First-principles data

SrBi$_2$HfO$_6$ [R3]
functional: hybrid DFT (HSE06)
E$_f$: -2.26 eV atom⁻¹

InB6Sb7 [R3]
functional: DFT (LDA)
average electron effective mass: 0.32 m_e